Compound  Symmetry  Case  Functional  Remark  Isotropic ²⁹Si hyperfine parameter A_iso [MHz]  Axial spin-dipolar term b of the ²⁹Si A-tensor (A∥ = a_iso + 2b) [MHz]
4H-SiC  -  Cu replacing Si, 4H polytype, charge -2, spin 1/2, on the hexagonal site of Si, about Cs symmetry, nucleus: Si with 4 C at 1.82 to 1.90 Å, 3.08 Å from the atom with the most spin, mean of 4 alike  PBEsol on HSE06 geometries  the isotropic part lacks core polarization  9.12  -0.26
diamond cubic Si  Fd-3m  interstitial Ta, charge +1, spin 1, about C3v symmetry, nucleus: Si with 4 Si at 2.33 to 2.46 Å and 1 Ta at 2.44 Å, 2.44 Å from the atom with the most spin  DD-PBE0 on HSE06 geometries  the ground state is unsure; sensitive to the k-mesh; the isotropic part lacks core polarization  7.27  0.16